{"compound": "1,3-dimethylimidazol-2-ylidene adsorbed on bare θ-TaN(0001), ending in Ta", "system": "coverage 1.12 per nm², intact", "method": "r2SCAN+rVV10", "remark": "the surface is metastable, as it has a lower form", "shortest bond from adsorbate C to surface Ta [Å]": 2.24, "shortest bond from adsorbate N to surface Ta [Å]": 2.08, "largest adsorption-induced change in C-C bond length [Å]": 0.170, "largest adsorption-induced change in C-N bond length [Å]": 0.123, "largest adsorption-induced change in C-H bond length [Å]": 0.011}